{"formula": "reaction SiH3Cl* → SiH3* + Cl* on Si-terminated NiSi2(111) precovered with 1.7 PF3 per nm²", "case": "1.15 nm² cell", "xc": "RPBE//rev-vdW-DF2", "remark": "any barrier to entering the layer is left out; only an estimate, as no saddle converged", "ETS − E(gas-phase reactant) [eV]": 0.84}
{"formula": "wurtzite aluminium nitride", "sg": "#186", "case": "Ti(Al), net spin 1 μB at charge 0 and 2 μB at charge -1", "xc": "DD-r²SCAN", "configuration coordinate displacement ΔQ for the 0/-1 transition [amu^½ Å]": 1.01, "maximum ionic displacement between the 0 and -1 charge states [angstrom]": 0.11}
{"formula": "cubic ordered Ga0.75Al0.25P", "sg": "#215", "case": "Gd(Ga), an ordered alloy, with the pure elements as reservoirs", "xc": "r²SCAN with HSE06 band edges", "remark": "not converged with the cell's size; the guest's 4f shell is frozen; not checked against measurements", "defect formation energy with EF halfway between the VBM and CBM [eV]": -0.08, "q minimizing the formation energy E_f(q) at EF = Eg/2 above the VBM [e]": 0.00}
{"formula": "MgO", "sg": "Fm-3m", "case": "Ag on Mg's site, net spin 1 μB at charge +2 and 2 μB at charge +1", "xc": "HISS + one-dimensional multiphonon theory with HSE06 coupling", "remark": "the carrier changes its orbital on the way; other routes probably dominate; depends on where the coupling is taken; such values missed their lab check badly, and real capture can be far faster", "hole capture cross-section σp at 300 K via direct multiphonon emission, defect charge q = +1 before capture [cm²]": 4.1e-22}
{"formula": "a bilayer of SnSSe (Se-Sn-S from the bottom) on SnS2 in AbC BaC stacking", "case": "sites lettered from the bottom, anions in capitals, strained to a common lattice", "xc": "LDA", "remark": "not checked against measurements", "vacuum-aligned VBM (upper-side vacuum) [eV]": -6.304, "conduction band edge with respect to the vacuum level above the slab [eV]": -5.721}
{"formula": "amorphous multicomponent oxide with In, Ga and Zn cations in a mole ratio of 1:3:6", "case": "O atom (bonded to 1 Ga and 3 Zn; 3.55 Å from the defect) at an O vacancy holding two H (charge +2; as one H on metal and a hydroxyl; the missing O was bonded to 4 Zn; nearest metals Zn at 1.8 Å, Zn at 2.1 Å, Zn at 2.7 Å, Zn at 2.9 Å and Ga at 3.5 Å)", "xc": "HSE06 on r²SCAN geometries", "remark": "such values missed their lab check; a learned potential made the glass", "¹⁷O QCC (C_Q) [MHz]": 1.83}
{"formula": "the reaction Ti(N(CH3)2)Cl2* → TiCl2* + N(CH3)2* on Si/Ti-terminated Ti5Si3(0001)", "xc": "harmonic transition-state theory on RPBE//rev-vdW-DF2", "remark": "the program warned about an electronic state", "base-10 logarithm of the forward reaction rate constant in s⁻¹ at 200 °C": 6.9, "base-10 logarithm of the forward reaction rate constant in s⁻¹ at 300 °C": 7.9, "base-10 logarithm of the forward reaction rate constant in s⁻¹ at 400 °C": 8.6, "log10 of the site-normalized backward rate constant in s⁻¹ at unit coverages, 300 °C": 10.2}
{"formula": "tetragonal ordered AlSb0.5As0.5", "sg": "#115", "case": "substitutional vanadium on the Al site, an ordered alloy, with the pure elements as reservoirs", "xc": "rev-vdW-DF2 with HSE06 band edges", "remark": "not checked against measurements", "defect formation energy with EF halfway between the VBM and CBM [eV]": 1.66, "q minimizing the formation energy E_f(q) at EF = Eg/2 above the VBM [e]": 0.00}
{"formula": "α-cristobalite SiO2(101) surface with 4.9 single silanol groups per nm²", "case": "band of the Si-O stretch of O bonded to Hf and Si (one mode per cell) at the reacting site after the step Hf-O-H* + GaMe3 → Hf-O-GaMe2* + CH4 (earlier: HfCl4 binds at O-H and loses Cl as HCl, then H2O replaces the grafted group's Cl with OH, releasing HCl (three times)), 1.6 nm² cell", "xc": "rev-vdW-DF2", "remark": "not checked against measurements; the product may have lower forms", "out-of-plane IR intensity per cell [km/mol]": 220}
{"formula": "orthorhombic HfO2 (hafnium(IV) oxide)", "sg": "#29", "case": "N(O)–H(i), charge +2, at a 3-fold site of O, C1 symmetry, local vibrational mode: the 3rd highest of 4, a bend or wag of H across its bond to N", "xc": "r2SCAN", "ω_harm [1/cm]": 900, "harmonic vibrational frequency with the defect's ¹⁴N replaced by ¹⁵N [1/cm]": 894, "harmonic vibrational frequency with ¹⁸O substituted for ¹⁶O at an O site 1.50 Å from the defect N atom [1/cm]": 898}
{"formula": "bare Re(0001)", "case": "ordered monolayer of the carboxylic acid C7H6O2 (R-COOH → RCOO* + ½ H2, R = phenyl), 4.36 molecules per nm², 2 per cell", "xc": "rev-vdW-DF2", "remark": "this kind of calculation missed its lab check; such tilts were far too large; a ring has leant over, and binds through its carbons", "average tail tilt angle from the surface normal [deg]": 40.5}
{"formula": "shorted FeCAP made of (111)-oriented Pca21 Hf0.5Zr0.5O2 and Ru(0001) electrodes", "case": "6 cation planes thick, ordered alloy, hcp Ru strained to fit the film, abrupt single-domain model, polarization counted from cubic fluorite, with Hf in place of all the outermost cations at its top interface, at the bottom electrode", "xc": "PBEsol with a finer k-mesh on r²SCAN+rVV10 geometries", "remark": "the same calculation in r2SCAN+rVV10 missed its lab check; includes any change in the interface's bonding", "Φn(P away from electrode) − Φn(P toward electrode) [eV]": -0.19}
{"formula": "single Pd atom adsorbed at an A-type, square-microfaceted step of Ag(111)", "xc": "transition-state theory on RPBE with r²SCAN+rVV10's prefactor", "remark": "the same calculation in r2SCAN+rVV10 missed its lab check on barriers; the prefactor is assumed, and may be tenfold off; only a scale, as the barrier is under 3 kT", "interlayer mass-transport rate per path, exchange mechanism, downward, at 400 °C [s⁻¹]": 1e+11}
{"formula": "ferroelectric orthorhombic (Pca2_1) HfO2 with 3.12% uncompensated oxygen vacancies (per O site)", "case": "(111) film at +2% biaxial strain, Hf32O62 cell, lowest unconstrained path found for polarization reversal in 32 formula units", "xc": "HSE06 on r²SCAN+rVV10 geometries", "remark": "not checked against measurements; the saddle is unconfirmed; a path that begins at a vacancy wasn't tried", "barrier height for polarization switching [meV per formula unit]": 37.9}
{"formula": "clean (110) surface of InP", "case": "etch step *InBr + Br2(g) → *InBr-Br + Br (on 1 P), where Br is shared with In (Br2 splitting its Br-Br bond; once the site has reacted with 1 Br2), 1.47 nm² cell", "xc": "rev-vdW-DF2//r²SCAN+rVV10", "remark": "not checked against measurements", "ΔE_ads before reaction (negative if bound) [eV]": -0.98, "energy change from the separated reactants to the product [eV]": -1.74}
{"formula": "bare Al(111)", "case": "W atom (bonded to 5 Cl, and to 4 Al of the surface) of intact adsorbed WCl5, coverage 0.91 per nm²", "xc": "r²SCAN ΔSCF on r²SCAN+rVV10 geometries", "remark": "its lab check passed, but had no case like this; may be in another magnetic state; its calibration, in a metal, may not carry over; less sure for a transition metal in a compound", "W 4f7/2 core-level binding energy relative to EF (calibrated against one experimental peak) [eV]": 31.48}